Calculated properties

When rhombohedral Fe2Sb3 in R-3c, no. 167 (-0.75% equibiaxial strain in (0001)) is calculated with HSE (remark: doubtful), the energy relative to the unstrained structure is 1.124 meV atom⁻¹ and the average in-plane normal stress (+ tensile, − compressive) is -0.942 GPa.
We ran GFN1-xTB (tight binding) on orthorhombic RuNb11 in Immm, no. 71 (uniaxially strained by +3% along [010]) and found that its energy relative to the unstrained structure is 5.108 meV atom⁻¹ and its uniaxial stress (tension positive) is 2.657 GPa.
We ran GGA-PBEsol on monoclinic Sn3Pb4S6Se in Cm, no. 8 (uniaxially strained by -1% along [010]) and found that its energy relative to the unstrained structure is 0.541 meV atom⁻¹ and its uniaxial stress (tension positive) is -0.621 GPa.
When tetragonal AlTlPo2 in I4/mcm, no. 140 (+1.5% equibiaxial strain in (001)) is calculated with LDA, the energy relative to the unstrained structure is 2.346 meV atom⁻¹ and the average in-plane normal stress (+ tensile, − compressive) is 0.803 GPa.